Calculated properties

At the r²SCAN level, ScZr (space group No. 57) (2/2 SL) shows a bulk resistivity at room temperature of 97.2 μΩ·cm. At the r²SCAN level, C2N2Nb3Zr (space group No. 156) shows a bulk resistivity at room temperature of 93.0 μΩ·cm. At the r²SCAN level, AgCu2Sr2 (space group No. 71) shows a bulk resistivity at room temperature of 27.8 μΩ·cm. At the r²SCAN level, GaMo6Sb (space group No. 200) shows a bulk resistivity at room temperature of 16.7 μΩ·cm. At the r²SCAN level, Ga3Sb2 (space group No. 164) shows a bulk resistivity at room temperature of 32.1 μΩ·cm. According to PBEsol, Pd2InMg (space group Fm-3m) has a bulk resistivity at room temperature of 6.3 μΩ·cm. At the PBEsol level, ordered Hf0.25Zr0.5Ti0.25N (space group No. 187) shows a bulk resistivity at room temperature of 16.7 μΩ·cm. According to PBEsol, Al4InLa2Zn3 (space group No. 115) has a bulk resistivity at room temperature of 18.7 μΩ·cm. At the r²SCAN level, As2PdTi6 (space group No. 189) shows a bulk resistivity at room temperature of 61.4 μΩ·cm. At the PBEsol level, La2AgAu (space group Amm2) shows a bulk resistivity at room temperature of 45.6 μΩ·cm. According to PBEsol, CaN2 (space group No. 139) (with the lattice vectors of SrN2) has a bulk resistivity at room temperature of 52.6 μΩ·cm. According to PBEsol, RhCu2 (space group P-3m1) has a bulk resistivity at room temperature of 8.9 μΩ·cm. According to PBEsol, HfV3Si2C2 (space group P3m1) has a bulk resistivity at room temperature of 36.5 μΩ·cm. According to r²SCAN, LuNi2P2 (space group No. 164) has a bulk resistivity at room temperature of 25.5 μΩ·cm. At the r²SCAN level, NbVW (space group No. 74) shows a bulk resistivity at room temperature of 15.2 μΩ·cm. At the PBEsol level, CaSr4 (space group R-3m) (remark: doubtful) shows a bulk resistivity at room temperature of 37.6 μΩ·cm.